Compound & Space group & System & Method & Result \\
\hline
Si & Fd$\bar{3}$m & ordered alloy with Ge substituting for 1 of 32 Si atoms, neutral Si$_{31}$Ge supercell, space group I$\bar{4}$3m & DFT-PBEsol & average lattice parameter a referred to the host unit cell 5.442 angstrom \\
Al1 N1 & P6$_{3}$mc & ordered alloy with Cd substituting for 1 of 8 Al atoms, wurtzite phase, neutral Al$_{7}$CdN$_{8}$ cell with P3m1 symmetry & RPBE & average lattice parameter a referred to the host unit cell 3.200 angstrom; mean cell parameter c, normalised to the host cell 5.176 angstrom \\